Computed values

With r2SCAN meta-GGA, we obtain for the (010) surface plane of TaNbBC (Cmcm, orthorhombic) (remark: on the Nb side of (010), O nearest to Nb, H to B) a dissociation barrier of adsorbed H2O (r2SCAN) of 0.08 eV and a r²SCAN transition state energy for dissociative chemisorption of H2O of -0.84 eV.
With r2SCAN meta-GGA, we obtain for the (100) surface plane of intermetallic Co5Ni3Pt7 (Cmmm, orthorhombic) (remark: on the first side of (100), O next to Ni and Pt, H to Pt) a dissociation barrier of adsorbed H2O (r2SCAN) of 0.60 eV, a H2O dissociation barrier starting from the gas-phase molecule at the r2SCAN level of 0.01 eV and a r²SCAN transition state energy for dissociative chemisorption of H2O of 0.01 eV.